DFT results

RbScO2 (space group P63/mmc) / r²SCAN, without spin-orbit coupling, over all directions / mean electron mass 0.69 m_e